Simulation summary

GeSe2 with an amorphous structure, one triplet O2 molecule, diffusion bottleneck in a single cell, its center 2.46 Å from the closest atom of the guest-free glass, closest contact d(O–Se) = 2.88 Å
functional: r²SCAN+rVV10
remark: not checked against measurements; a learned potential made the glass; the search can miss sites where the gas takes an electron or reacts; the top is approximate, as no saddle converged
barrier to permeation (highest point of the easiest path through the glass, relative to the free gas): 0.33 eV
barrier to diffusion (highest point of the easiest path through the glass, relative to the lowest site): 0.59 eV
zero-point correction to the barrier to permeation: 0.03 eV

silicon-rich a-SiN:H ([H] = 13 at.%, cell composition Si52N56H16), one He atom, at one cell's bottleneck, in a ring of 4 Si and 4 N atoms, centred 1.87 Å from the nearest atom of the undisturbed glass, closest contact He to N 2.01 Å
functional: rev-vdW-DF2 on r²SCAN+rVV10 geometries
remark: not checked against measurements; the glass is a bond-switching model
barrier to permeation (highest point of the easiest path through the glass, relative to the free gas): 2.13 eV
barrier to diffusion (highest point of the easiest path through the glass, relative to the lowest site): 2.19 eV

amorphous Si44O66 cell representing SiOₓ at x = 1.5, one Ar atom, at one cell's bottleneck, in a ring of 7 Si and 5 O atoms, centred 2.28 Å from the nearest atom of the undisturbed glass, closest contact Ar to O 2.66 Å
functional: rev-vdW-DF2 on r²SCAN+rVV10 geometries
remark: not checked against measurements; the glass is a bond-switching model; the top is approximate, as no saddle converged
barrier to permeation (highest point of the easiest path through the glass, relative to the free gas): 1.31 eV
barrier to diffusion (highest point of the easiest path through the glass, relative to the lowest site): 1.50 eV

H-free a-SiO_xC_y with 9 at.% C (cell composition Si42C10O64), one NO molecule, at one cell's bottleneck, in a ring of 8 Si, 1 C and 7 O atoms, centred 2.29 Å from the nearest atom of the undisturbed glass, closest contact O to O 2.50 Å
functional: PBE0-D3(BJ) on r²SCAN+rVV10 geometries
remark: not checked against measurements; the glass is a bond-switching model; the search can miss sites where the gas takes an electron or reacts; the barrier is only a lower bound for its path
barrier to permeation (highest point of the easiest path through the glass, relative to the free gas): 0.55 eV
barrier to diffusion (highest point of the easiest path through the glass, relative to the lowest site): 0.88 eV